DFT results

compound; system; theory; remark; ionic polarization from formal charges [μC/cm²]
coherent rutile TiO2/ZrO2 multilayer with periodic (110) stacking; 1 and 1 cation planes in turn, stress-free, space group Pc, the ideal rutile cell's axes a ≤ b; DFT (PBEsol); "not checked against measurements; the cell is polar, so this may be a frozen ferroelectric's response; undoped rutile TiO2 comes out much too soft"; 19.1
perovskite SrTiO3 with 3 Ba for Sr in 4 formula units; lowest arrangement found, (001) film at +1% biaxial strain, space group Pmm2, pseudocubic axes a ≤ b; DFT-LDA; "not checked against measurements; for one orientation of the dopants; the cell is polar, so this may be a frozen ferroelectric's response; omits the quantum motion that keeps real SrTiO3 non-polar; includes local shifts around the defects"; 20.1
rutile TiO2 supercell (8 formula units) with 1 Al and 1 Sb substituting for Ti atoms; lowest-energy configuration found, relaxed to zero stress, space group Cm, parent rutile axes with a ≤ b; DFT (PBEsol); "not checked against measurements; functionals disagree on whether it's polar; the cell is polar, so this may be a frozen ferroelectric's response; undoped rutile TiO2 comes out much too soft; includes local shifts around the defects"; 6.4
Al-doped rutile TiO2 with 2 Al replacing Ti and 1 O vacancy per 16 formula units; lowest arrangement found, (110) film at -1% biaxial strain, space group Fmm2, the ideal rutile cell's axes a ≤ b; DFT-LDA; "not checked against measurements; the rutile cell can't hold a distortion that may lower it; functionals disagree on how polar it is; for one orientation of the dopants; the cell is polar, so this may be a frozen ferroelectric's response; undoped rutile TiO2 comes out much too soft; includes local shifts around the defects"; 6.3
Y-doped rutile TiO2 with 2 Y replacing Ti and 1 O vacancy per 8 formula units; most stable structure found, monoclinic Cm, (110) film epitaxially constrained to RuO2, axes referred to ideal rutile with a ≤ b; DFT-LDA; "not checked against measurements; the rutile cell is partly reconstructed; for one orientation of the dopants; the cell is polar, so this may be a frozen ferroelectric's response; undoped rutile TiO2 comes out much too soft; includes local shifts around the defects"; 1.7
a (111) superlattice of perovskite SrTiO3 and CaHfO3; 2 and 2 cation planes in turn, stress-free, space group R3, pseudocubic axes a ≤ b ≤ c; DFT (PBEsol); "not checked against measurements; the cell is polar, so this may be a frozen ferroelectric's response; omits the quantum motion that keeps real SrTiO3 non-polar"; 29.8
anatase TiO2 co-doped with 1 Bi and 1 Ta on Ti sites per 8 formula units; relaxed to zero stress, lowest-energy configuration sampled, SG P1, axes as in ideal anatase, a ≤ b; r²SCAN+rVV10; "not checked against measurements; the cell is polar, so this may be a frozen ferroelectric's response; includes local shifts around the defects"; 5.9
(Sc + F)-doped rutile TiO2 (16-f.u. cell, 1 Ti replaced with Sc, 1 O replaced with F); lowest-energy configuration found, relaxed to zero stress, space group Cm, parent rutile axes with a ≤ b; DFT (PBEsol); "not checked against measurements; functionals disagree on how polar it is; the cell is polar, so this may be a frozen ferroelectric's response; undoped rutile TiO2 comes out much too soft; includes local shifts around the defects"; 8.6